Computed values

gaseous WH2(SiH3)Cp was studied in PW6B95-D3(BJ)//ωB97X-D3(BJ) (remark: a ground state's spin is unsure; strong spin-orbit coupling is left out), where its singlet energy relative to the triplet equals -5.3 kJ mol⁻¹.
gaseous MoH2(HCOO)Cp was studied in PBE0-D3(BJ)//ωB97X-D3(BJ) (remark: a ground state's spin is unsure), where its singlet energy relative to the triplet equals -0.3 kJ mol⁻¹.
gaseous RhOCl(CO)2 was studied in PBE0-D3(BJ)//ωB97X-D3(BJ) (remark: the singlet is spin-contaminated, so the true gap may be twice this), where its singlet energy relative to the triplet equals 27.6 kJ mol⁻¹.
gaseous Ni(CH3)Cp was studied in ωB97M-V//ωB97X-D3(BJ) (remark: the singlet is spin-contaminated, so the true gap may be twice this), where its singlet energy relative to the triplet equals 40.9 kJ mol⁻¹.
gaseous MoCl3I was studied in ωB97M-V//ωB97X-D3(BJ) (remark: the singlet is spin-contaminated, so the true gap may be twice this), where its singlet energy relative to the triplet equals 33.8 kJ mol⁻¹.
Within r2SCAN-D4//PBE0-D3(BJ), gaseous IrI3 (remark: a ground state's spin is unsure) is found to have a singlet–triplet energy difference E(S) − E(T) of 12.7 kJ mol⁻¹ and an energy of the quintet relative to the triplet of 13.8 kJ/mol.
gaseous Co(acac)(cod) (acac: acetylacetonato, cod: 1,5-cyclooctadiene) was studied in ωB97M(2)//PBE0-D3(BJ) (remark: a ground state's spin is unsure), where its singlet–triplet energy difference E(S) − E(T) equals -101.7 kJ mol⁻¹.
gaseous Ru(PhEt) (PhEt: ethylbenzene) was studied in PBE0-D3(BJ)//ωB97X-V (remark: the singlet is spin-contaminated, so the true gap may be twice this), where its singlet energy relative to the triplet equals 32.8 kJ mol⁻¹.
Within ωB97M-V//ωB97X-D3(BJ), gaseous MoI4 (remark: the singlet is spin-contaminated, so the true gap may be twice this) is found to have a singlet energy relative to the triplet of 33.4 kJ mol⁻¹.
Within PBE0-D3(BJ)//ωB97X-D3(BJ), gaseous Mo(SiH3O)(OH)Cl2 (remark: the singlet is spin-contaminated, so the true gap may be twice this) is found to have a singlet energy relative to the triplet of 34.7 kJ mol⁻¹.
Within PBE0-D3(BJ)//ωB97X-D3(BJ), gaseous Mo(CH3CH(CH3)O)Cl3 (remark: the singlet is spin-contaminated, so the true gap may be twice this) is found to have a singlet energy relative to the triplet of 34.5 kJ mol⁻¹.
gaseous NiH(tmeda)Cl (tmeda: tetramethylethylenediamine) was studied in ωB97M-V//ωB97X-D3(BJ) (remark: a ground state's spin is unsure), where its singlet energy relative to the triplet equals 5.5 kJ mol⁻¹.
gaseous Mo(SiH3O)2Br2 was studied in ωB97M-V//ωB97X-D3(BJ) (remark: the singlet is spin-contaminated, so the true gap may be twice this), where its singlet energy relative to the triplet equals 32.2 kJ mol⁻¹.
Within r2SCAN-D4//ωB97X-D3(BJ), gaseous Mo(NH2O)(OH)Cl2 (remark: the singlet is spin-contaminated, so the true gap may be twice this) is found to have a singlet energy relative to the triplet of 40.3 kJ mol⁻¹.
gaseous Ni(acnac)2 (acnac: 4-methylamino-3-penten-2-onato) was studied in r2SCAN-D4//PBE0-D3(BJ) (remark: a ground state's spin is unsure), where its singlet–triplet energy difference E(S) − E(T) equals -7.1 kJ mol⁻¹.
Within ωB97M-V//ωB97X-D3(BJ), gaseous CuOCl (remark: the singlet is spin-contaminated, so the true gap may be twice this) is found to have a singlet energy relative to the triplet of 40.3 kJ mol⁻¹.
gaseous MoHI3 was studied in ωB97M-V//ωB97X-D3(BJ) (remark: the singlet is spin-contaminated, so the true gap may be twice this), where its singlet energy relative to the triplet equals 38.3 kJ mol⁻¹.
Within PW6B95-D3(BJ)//ωB97X-D3(BJ), gaseous Co(HCOO)(CO)2 (remark: the singlet is spin-contaminated, so the true gap may be twice this) is found to have a singlet energy relative to the triplet of 21.9 kJ mol⁻¹.
Within PW6B95-D3(BJ)//ωB97X-D3(BJ), gaseous Mo(OH)2Br2 (remark: the singlet is spin-contaminated, so the true gap may be twice this) is found to have a singlet energy relative to the triplet of 32.8 kJ mol⁻¹.
Within PW6B95-D3(BJ)//ωB97X-D3(BJ), gaseous Mo(C2H5)Cl3 (remark: the singlet is spin-contaminated, so the true gap may be twice this) is found to have a singlet energy relative to the triplet of 37.8 kJ mol⁻¹.
Within PBE0-D3(BJ)//ωB97X-D3(BJ), gaseous Mo(SiH3O)2I2 (remark: the singlet is spin-contaminated, so the true gap may be twice this) is found to have a singlet energy relative to the triplet of 30.8 kJ mol⁻¹.
Within ωB97M-V//ωB97X-D3(BJ), gaseous MoClI3 (remark: the singlet is spin-contaminated, so the true gap may be twice this) is found to have a singlet energy relative to the triplet of 33.5 kJ mol⁻¹.
gaseous Ir(MeCp) was studied in ωB97M-V//ωB97X-D3(BJ) (remark: strong spin-orbit coupling is left out), where its singlet energy relative to the triplet equals 32.2 kJ mol⁻¹.
gaseous MoO2 was studied in PW6B95-D3(BJ)//ωB97X-D3(BJ) (remark: the singlet is spin-contaminated, so the true gap may be twice this), where its singlet energy relative to the triplet equals 22.8 kJ mol⁻¹.
Within PW6B95-D3(BJ)//ωB97X-D3(BJ), gaseous Mo(HCOO)(OH)I2 (remark: the singlet is spin-contaminated, so the true gap may be twice this) is found to have a singlet energy relative to the triplet of 31.8 kJ mol⁻¹.
gaseous Mo(SiH3O)2Cl2 was studied in PBE0-D3(BJ)//ωB97X-D3(BJ) (remark: the singlet is spin-contaminated, so the true gap may be twice this), where its singlet energy relative to the triplet equals 34.7 kJ mol⁻¹.
Within ωB97M-V//PBE0-D3(BJ), gaseous Mo(OiPr)4 (remark: a ground state's spin is unsure) is found to have a singlet–triplet energy difference E(S) − E(T) of 7.9 kJ mol⁻¹.
gaseous CoCp(CO)(py) (py: pyridine) was studied in ωB97M-V//PBE0-D3(BJ) (remark: a ground state's spin is unsure), where its singlet–triplet energy difference E(S) − E(T) equals 5.1 kJ mol⁻¹.
gaseous Mo(CH3O)Cl3 was studied in r2SCAN-D4//ωB97X-D3(BJ) (remark: the singlet is spin-contaminated, so the true gap may be twice this), where its singlet energy relative to the triplet equals 40.4 kJ mol⁻¹.
gaseous Mo(SiH3)Cl3 was studied in ωB97M-V//ωB97X-D3(BJ) (remark: the singlet is spin-contaminated, so the true gap may be twice this), where its singlet energy relative to the triplet equals 38.2 kJ mol⁻¹.
Within PBE0-D3(BJ)//ωB97X-D3(BJ), gaseous Ni(SiH3)Cl (remark: the singlet is spin-contaminated, so the true gap may be twice this) is found to have a singlet energy relative to the triplet of 30.7 kJ mol⁻¹.
gaseous Mo(CH3O)(OH)Br2 was studied in r2SCAN-D4//ωB97X-D3(BJ) (remark: the singlet is spin-contaminated, so the true gap may be twice this), where its singlet energy relative to the triplet equals 40.6 kJ mol⁻¹.